First-principles data

Within vdW-DF, a neutral Ru-on-Ta antisite defect in orthorhombic TaRuP (Pnma, #62) (24 atoms per supercell) is found to have an electronic density of states near the Fermi level (within about 0.4 eV) of 0.403 states/eV per atom.
cubic Nb₈Mn₅Fe₃ (Pm-3m, #221) was studied in DFT (LDA), where its electronic density of states near the Fermi level (within about 0.4 eV) equals 0.912 states/eV per atom, its spin polarisation near the Fermi level equals 24.31 % and its largest local magnetic moment (spin contribution) equals 0.876 μ_B.
A neutral Sn monovacancy (next to 2 Ge, 1 Si and 1 Sn) in orthorhombic Sn₃SiGe₄ (Amm2, #38) (32 atoms per supercell) was studied in DFT-PBEsol (remark: doubtful: a label or description may not fit the structure that was computed), where its electronic density of states near the Fermi level (within about 0.4 eV) equals 0.252 states/eV per atom.
Within DFT-r2SCAN, orthorhombic Zr₃GaO (Cmcm, #63) is found to have an electronic density of states near the Fermi level (within about 0.4 eV) of 0.519 states/eV per atom.